{"formula": "Y₃GeSe₂", "sg": "C2/m, no. 12", "xc": "HSE06", "DOS within ~0.4 eV of EF [states/eV per atom]": 0.258}
{"formula": "Pd₃Pt₆ScY₂", "sg": "C2/m, no. 12", "xc": "PBEsol", "DOS within ~0.4 eV of EF [states/eV per atom]": 0.682, "GH [GPa]": 78.05, "Young's modulus (Voigt–Reuss–Hill average) [GPa]": 205.5, "frequency of the highest optical mode at Γ in the computed cell [cm⁻¹]": 226.3, "YPt₂Pd–ScPt₂Pd mixing energy (P4/mmm endmembers as reference) [meV per atom]": 9.320, "Voigt-Reuss-Hill Poisson ratio ν_VRH": 0.317}
{"formula": "Al₆Ir₂CoTi₃", "sg": "Cmmm, no. 65", "case": "external pressure of 10 GPa", "xc": "r2SCAN", "DOS within ~0.4 eV of EF [states/eV per atom]": 0.573}
{"formula": "VNbWC3", "sg": "I4mm", "xc": "rev-vdW-DF2", "DOS within ~0.4 eV of EF [states/eV per atom]": 0.513}
{"formula": "Ta2NbTiS8", "sg": "Pmm2", "xc": "r2SCAN+D3(BJ)", "DOS within ~0.4 eV of EF [states/eV per atom]": 0.348, "spin polarization P close to the Fermi level [%]": -3.28, "maximum atom-resolved spin moment [Bohr magnetons]": 0.546}
{"formula": "RhYC₂", "sg": "C2, no. 5", "xc": "r2SCAN+D3(BJ)+SOC", "DOS within ~0.4 eV of EF [states/eV per atom]": 0.204}
{"formula": "Al7P2N3Sb2", "sg": "R3m", "xc": "PBEsol", "DOS within ~0.4 eV of EF [states/eV per atom]": 0.251}
{"formula": "V4ZrS5Se5", "sg": "P3m1", "xc": "MS-PBEl", "DOS within ~0.4 eV of EF [states/eV per atom]": 0.478, "spin polarization P close to the Fermi level [%]": 77.51, "maximum atom-resolved spin moment [Bohr magnetons]": 1.326}